DFT results

DFT (r2SCAN) run on ordered InAs0.8Sb0.2 (I-4), [001]–[110] shear strain: +2.4% finished: mean nearest-neighbor separation = 2.660 angstrom, distance from antimony to the closest atom in its first coordination shell = 2.799 angstrom, longest Sb bond length in the first coordination shell = 2.820 angstrom
DFT (r2SCAN) run on Y6AlGaSe4 (C2/m), +1.5% biaxial strain in the (001) plane, other dimensions held finished: mean nearest-neighbor separation = 2.930 angstrom, distance from aluminum to the closest atom in its first coordination shell = 2.955 angstrom, longest Al bond length in the first coordination shell = 2.992 angstrom
DFT (r2SCAN) run on Rb4I3BrF4 (Amm2), under uniaxial strain of +1.5% in the [001] direction, other dimensions fixed finished: mean nearest-neighbor separation = 2.657 angstrom, distance from fluorine to the closest atom in its first coordination shell = 2.466 angstrom, longest F bond length in the first coordination shell = 2.948 angstrom
DFT (r2SCAN) run on Sc5Al2N7 (R-3m), +1.5% biaxial strain in the (0001) plane, other dimensions held finished: mean nearest-neighbor separation = 2.197 angstrom, distance from aluminum to the closest atom in its first coordination shell = 2.140 angstrom, longest Al bond length in the first coordination shell = 2.140 angstrom
DFT (r2SCAN) run on Ga3AlN3As (P3m1), +1.2% shear strain between [1-100] and [11-20] finished: mean nearest-neighbor separation = 2.009 angstrom, distance from nitrogen to the closest atom in its first coordination shell = 1.947 angstrom, longest N bond length in the first coordination shell = 2.015 angstrom
r2SCAN+rVV10 run on Ti3TaSe6Te2 (P2/m), lattice fixed to that of Hf3TaSe6Te2 finished: mean nearest-neighbor separation = 2.633 angstrom, mean Ti-site bond distance (CN = 6) = 2.621 angstrom
DFT (r2SCAN) run on LaZn5P (P4/mmm), lattice fixed to that of LaPd5P finished: mean nearest-neighbor separation = 2.600 angstrom, average Zn-site bond length (first coordination sphere) = 2.870 angstrom
DFT (r2SCAN) run on HfThCl8 (I-4m2), under biaxial strain of +1.5% in the (110) plane, other dimensions fixed finished: mean nearest-neighbor separation = 2.605 angstrom, distance from hafnium to the closest atom in its first coordination shell = 2.511 angstrom, longest Hf bond length in the first coordination shell = 2.794 angstrom
DFT (r2SCAN) run on RbHgInF6 (P312), lattice fixed to that of RbHgScF6 finished: mean nearest-neighbor separation = 2.186 angstrom, mean In-site bond distance (CN = 6) = 2.083 angstrom
DFT (r2SCAN) run on Sn5S2Se2Te (R3m), under biaxial strain of +2.4% in the (10-10) plane, other dimensions fixed (remark: doubtful: two programs disagree under PBEsol) finished: mean nearest-neighbor separation = 2.846 angstrom, distance from tin to the closest atom in its first coordination shell = 2.751 angstrom, longest Sn bond length in the first coordination shell = 3.420 angstrom
DFT (r2SCAN) run on TiGeO4 (Cmmm), under uniaxial strain of +1.5% in the [001] direction, other dimensions fixed finished: mean nearest-neighbor separation = 1.921 angstrom, distance from oxygen to the closest atom in its first coordination shell = 1.913 angstrom, longest O bond length in the first coordination shell = 1.991 angstrom
DFT (r2SCAN) run on Y2CN2O2 (P-3m1), [11-20]–[1-100] shear strain: +6.75% finished: mean nearest-neighbor separation = 1.786 angstrom, distance from yttrium to the closest atom in its first coordination shell = 2.206 angstrom, longest Y bond length in the first coordination shell = 2.657 angstrom
DFT (r2SCAN) run on CaF2-type cobalt disilicide, [110]–[001] shear strain: +4.5% finished: mean nearest-neighbor separation = 2.282 angstrom, distance from silicon to the closest atom in its first coordination shell = 2.282 angstrom, longest Si bond length in the first coordination shell = 2.320 angstrom
DFT (r2SCAN) run on Cu3Te2 (P-3m1), lattice fixed to that of Ag3Te2 finished: mean nearest-neighbor separation = 2.708 angstrom, average Cu-site bond length (first coordination sphere) = 2.883 angstrom
DFT (r2SCAN) run on BaSrPtSi (R3m), lattice fixed to that of BaSrPtGe finished: mean nearest-neighbor separation = 2.918 angstrom, mean Si-site bond distance (CN = 3) = 2.564 angstrom
DFT (r2SCAN) run on Sr9Te2Se (C2/m), on the lattice of Ba9Te2Se finished: mean nearest-neighbor separation = 3.645 angstrom, average Sr-site bond length (first coordination sphere) = 4.309 angstrom